Relaxed structures from a DFT study of Mg on In's site next to P on In's site in InP (F-43m)

They can include metastable forms, forms that only their symmetry keeps from distorting, and reference structures, such as a clean host or a free molecule. Many lattices were held, and may come from another functional. Learned potentials proposed many of the starting structures, and made any amorphous part.

A supercell with the defect (106 In, 1 Mg and 109 P atoms, net moment 1 μB), relaxed in HSE06:
216
Lattice="0 0 17.7201 0 17.7203 0 -17.7203 0 0" pbc="T T T"
In -2.868 2.866 0.034
In -14.778 3.004 0.003
In -11.811 5.914 0.002
In -14.764 8.851 0
In -14.834 14.826 0.039
P -1.384 16.319 1.273
P -16.262 1.475 1.441
P -10.341 1.478 1.477
P -4.443 1.467 1.467
P -13.274 4.441 1.494
P -7.377 4.425 1.469
P -1.452 4.427 1.473
P -16.24 7.388 1.486
P -10.327 7.389 1.477
P -4.424 7.372 1.472
P -13.291 10.339 1.473
P -7.376 10.342 1.474
P -1.482 10.325 1.476
P -16.252 13.271 1.469
P -10.346 13.295 1.474
P -4.416 13.302 1.469
P -7.391 16.239 1.476
P -13.302 16.264 1.481
In -14.772 0.04 2.947
In -2.904 0.039 2.896
In -2.944 5.896 2.943
In -5.899 8.857 2.946
In -8.859 11.819 2.948
In -2.946 11.817 2.944
In -17.681 14.809 2.903
In -11.823 14.772 2.949
In -5.899 14.774 2.944
In -8.866 0.001 2.95
In -17.69 2.965 2.952
In -11.803 2.963 2.962
In -5.909 2.955 2.956
In -14.755 5.918 2.959
In -8.849 5.909 2.95
In -11.806 8.866 2.953
In 0.002 8.856 2.955
In -14.761 11.805 2.958
P -13.282 1.489 4.438
P -7.38 1.471 4.426
P -1.456 1.482 4.418
P -16.228 4.441 4.441
P -10.322 4.435 4.437
P -4.425 4.427 4.425
P -13.281 7.396 4.439
P -7.374 7.386 4.43
P -1.475 7.376 4.427
P -16.246 10.339 4.43
P -10.331 10.344 4.431
P -4.422 10.341 4.422
P -13.292 13.292 4.427
P -7.376 13.298 4.422
P -1.465 13.337 4.378
P -10.342 16.245 4.426
P -16.237 16.263 4.418
P -4.378 16.254 4.376
In -17.717 0.003 5.911
In -11.81 0.003 5.911
In -14.758 2.963 5.919
In -8.85 2.951 5.912
In -2.949 2.95 5.901
In -17.717 5.91 5.915
In -11.808 5.91 5.913
In -5.9 5.905 5.908
In -14.767 8.866 5.916
In -8.857 8.86 5.907
In -2.95 8.857 5.902
In -11.813 11.816 5.909
In -5.905 11.814 5.9
In -0.002 11.837 5.88
In -14.769 14.771 5.9
In -8.86 14.77 5.902
In -2.944 14.775 5.894
In -5.879 17.717 5.879
P -16.241 1.48 7.383
P -10.327 1.474 7.39
P -4.425 1.472 7.375
P -13.283 4.436 7.398
P -7.375 4.428 7.388
P -1.474 4.424 7.381
P -16.242 7.389 7.393
P -10.331 7.387 7.39
P -4.422 7.38 7.384
P -13.289 10.345 7.391
P -7.38 10.339 7.382
P -1.469 10.346 7.366
P -16.245 13.293 7.373
P -10.338 13.297 7.385
P -4.424 13.296 7.369
P -13.293 16.245 7.378
P -1.476 16.245 7.38
P -7.373 16.251 7.367
In -2.955 11.807 8.848
In -5.911 14.767 8.85
In -14.767 0 8.86
In -2.948 0.004 8.862
In -5.9 2.947 8.863
In -11.806 2.95 8.87
In 0.001 2.952 8.869
In -14.773 5.905 8.878
In -8.857 5.904 8.865
In -2.949 5.898 8.867
In -11.816 8.86 8.866
In -5.906 8.854 8.858
In -0.004 8.864 8.869
In -14.772 11.82 8.865
In -8.864 11.812 8.858
In -11.82 14.77 8.863
In -0.002 14.763 8.853
In -8.853 17.716 8.872
P -13.292 1.476 10.337
P -1.48 1.476 10.339
P -16.248 4.427 10.349
P -10.33 4.429 10.348
P -4.423 4.415 10.343
P -13.29 7.387 10.347
P -7.379 7.379 10.342
P -1.465 7.365 10.345
P -16.246 10.346 10.348
P -10.34 10.34 10.342
P -4.428 10.33 10.332
P -13.3 13.301 10.348
P -7.389 13.293 10.333
P -1.478 13.281 10.326
P -16.246 16.235 10.324
P -4.436 16.244 10.326
P -10.357 16.252 10.35
P -7.369 1.47 10.351
In -17.695 0.012 11.805
In -5.882 0.001 11.835
In -14.785 2.929 11.827
In -8.855 2.946 11.824
In -2.921 2.976 11.842
In -11.821 5.899 11.825
In -5.899 5.897 11.815
In -2.955 8.838 11.807
In -14.778 8.855 11.826
In -8.864 8.853 11.814
In -11.823 11.816 11.816
In -5.917 11.801 11.803
In -0.006 11.821 11.825
In -14.778 14.782 11.825
In -8.875 14.768 11.81
In -2.969 14.752 11.79
In -11.851 17.718 11.843
In -0.028 5.859 11.859
P -1.487 16.236 13.249
P -16.291 1.502 13.293
P -10.349 1.474 13.295
P -4.385 1.464 13.32
P -13.306 4.427 13.291
P -7.368 4.417 13.302
P -16.246 7.366 13.292
P -10.336 7.379 13.297
P -4.426 7.369 13.3
P -13.3 10.345 13.299
P -7.391 10.332 13.293
P -1.477 10.321 13.282
P -16.256 13.314 13.314
P -10.354 13.299 13.298
P -4.44 13.279 13.278
P -7.393 16.245 13.281
P -1.436 4.355 13.363
P -13.352 16.26 13.352
In -2.922 5.873 14.742
In -2.975 11.78 14.743
In -5.936 14.744 14.744
In -8.867 0 14.765
In -14.852 0.078 14.788
Mg -17.693 2.898 14.827
In -5.879 2.941 14.777
In -11.833 2.953 14.766
In -14.787 5.886 14.795
In -8.857 5.895 14.77
In -5.913 8.843 14.763
In -0.002 8.839 14.763
In -11.817 8.861 14.769
In -14.779 11.821 14.776
In -8.876 11.809 14.764
In -11.834 14.779 14.775
In -0.073 14.765 14.759
In -2.933 17.658 14.79
P -7.387 1.476 16.238
P -16.263 4.409 16.232
P -10.345 4.424 16.243
P -13.288 7.383 16.241
P -1.475 7.368 16.244
P -16.245 10.324 16.239
P -4.439 10.322 16.243
P -1.493 13.248 16.228
P -7.396 13.281 16.243
P -10.344 16.247 16.246
P -4.47 16.223 16.227
P -13.311 1.487 16.262
P -4.352 4.365 16.258
P -7.368 7.358 16.253
P -10.353 10.348 16.252
P -13.351 13.346 16.26
P -1.322 1.23 16.374
P -16.475 16.357 16.355
In -11.821 0.01 17.714
In -8.864 2.952 17.717
In -17.683 5.899 17.703
In -5.864 5.864 17.709
In -2.949 8.843 17.709
In -8.852 8.86 17.715
In -11.844 11.841 17.717
In -5.901 11.816 17.713
In -0.007 11.786 17.712
In -2.973 14.746 17.652
In -8.868 14.766 17.716
P -0.081 17.637 17.684
In -5.927 17.712 17.712
